We ran rVV10 on SrSnS2 [#38] (remark: without LO-TO splitting) and found that its ω_max(Γ) is 274 cm⁻¹. When TaNbN [#129] is calculated with BEEF-vdW (remark: without LO-TO splitting), the ω_max(Γ) is 544 cm⁻¹. When LaPtPb2 [P4/nmm] is calculated with SevenNet-0 (machine-learned potential) (remark: doubtful: it relaxed to a cell whose proportions differ from the given one's by over 8%; without LO-TO splitting), the ω_max(Γ) is 108 cm⁻¹. We ran MACE-MPA-0 (machine-learned potential) on CoCu4Al5 [#12] (remark: without LO-TO splitting) and found that its ω_max(Γ) is 376 cm⁻¹. We ran MACE-MPA-0 (machine-learned potential) on PtCo3Pd [Imm2] (remark: without LO-TO splitting) and found that its ω_max(Γ) is 204 cm⁻¹. We ran DFT-PBEsol on LaYO2Te [#107] (remark: without LO-TO splitting) and found that its ω_max(Γ) is 466 cm⁻¹. We ran PET-OMat-S (machine-learned potential) on PtNi3SiGe [#187] (remark: without LO-TO splitting) and found that its ω_max(Γ) is 296 cm⁻¹. When ZnIn2SnO6 [#146] is calculated with MACE-MPA-0 (machine-learned potential) (remark: without LO-TO splitting), the ω_max(Γ) is 595 cm⁻¹. We ran PET-OMat-S (machine-learned potential) on NaAc2OsSe6 [#225] (remark: without LO-TO splitting) and found that its ω_max(Γ) is 298 cm⁻¹. When Cs2RbVOF5 [#107] is calculated with PET-OMat-S (machine-learned potential) (remark: without LO-TO splitting), the ω_max(Γ) is 864 cm⁻¹. When CoInRu4 [#6] is calculated with MACE-MPA-0 (machine-learned potential) (remark: without LO-TO splitting), the ω_max(Γ) is 235 cm⁻¹. When C8H20AsLiO4 [C2/c] (at 12 GPa) is calculated with rVV10 (remark: without LO-TO splitting), the ω_max(Γ) is 3147 cm⁻¹. When ordered GaTe0.5Se0.5 [#186] (under biaxial strain of +1.6% in the (0001) plane, other dimensions fixed) is calculated with rev-vdW-DF2 (remark: without LO-TO splitting), the ω_max(Γ) is 276 cm⁻¹. We ran r2SCAN+D3(BJ) on C8H16N2O8S2 [#2] (pressurized to 2 GPa) (remark: without LO-TO splitting) and found that its ω_max(Γ) is 3402 cm⁻¹. We ran HSE12s on Cu3VSSe3 [R3m] (remark: without LO-TO splitting) and found that its ω_max(Γ) is 455 cm⁻¹. When Hf3Si3N8 [#146] is calculated with PET-OMat-S (machine-learned potential) (remark: without LO-TO splitting), the ω_max(Γ) is 900 cm⁻¹. We ran PET-OMAD-S (machine-learned potential) on Al3N2P [#36] (remark: without LO-TO splitting) and found that its ω_max(Γ) is 673 cm⁻¹. We ran DFT-PBEsol on Mo3Co3Ag2 [#25] (remark: without LO-TO splitting) and found that its ω_max(Γ) is 263 cm⁻¹. When Pb3SSe2 [#164] is calculated with DFT (LDA) (remark: without LO-TO splitting), the ω_max(Γ) is 204 cm⁻¹. When RhAgIr6 [#123] is calculated with HSE12s (remark: without LO-TO splitting), the ω_max(Γ) is 231 cm⁻¹. We ran hybrid DFT (HSE06) on LaPdCuCd [#160] (remark: without LO-TO splitting) and found that its ω_max(Γ) is 162 cm⁻¹. We ran PET-OMat-S (machine-learned potential) on FeNiLi2 [#99] (remark: without LO-TO splitting) and found that its ω_max(Γ) is 360 cm⁻¹. We ran DFT (r2SCAN) on ScInPbCl6 [#149] (remark: without LO-TO splitting) and found that its ω_max(Γ) is 272 cm⁻¹. We ran SevenNet-0 (machine-learned potential) on KBa2PtO6 [P4/mmm] (remark: without LO-TO splitting) and found that its ω_max(Γ) is 724 cm⁻¹. We ran PET-OMAD-S (machine-learned potential) on TaWSi2C4 [P3m1] (remark: without LO-TO splitting) and found that its ω_max(Γ) is 782 cm⁻¹. When RhPd8 [I4/mmm] is calculated with PET-OMAD-S (machine-learned potential) (remark: without LO-TO splitting), the ω_max(Γ) is 203 cm⁻¹. When Ni7AuIn4 [#187] is calculated with MACE-MPA-0 (machine-learned potential) (remark: without LO-TO splitting), the ω_max(Γ) is 227 cm⁻¹. When V2TiTa2C5 [#160] is calculated with SevenNet-l3i5 (machine-learned potential) (remark: without LO-TO splitting), the ω_max(Γ) is 695 cm⁻¹. We ran DFT (r2SCAN) on UNi2In [#225] (under biaxial strain of +3.6% in the (001) plane, other dimensions fixed) (remark: without LO-TO splitting) and found that its ω_max(Γ) is 149 cm⁻¹. We ran MACE-MPA-0 (machine-learned potential) on MnFe3Pt12 [#229] (remark: not the ground state; without LO-TO splitting) and found that its ω_max(Γ) is 196 cm⁻¹. We ran PET-OMat-S (machine-learned potential) on In2CuAu3Sn3 [#156] (remark: without LO-TO splitting) and found that its ω_max(Γ) is 161 cm⁻¹. When SrMg2Cd2 [#139] is calculated with PET-OMat-S (machine-learned potential) (remark: without LO-TO splitting), the ω_max(Γ) is 212 cm⁻¹.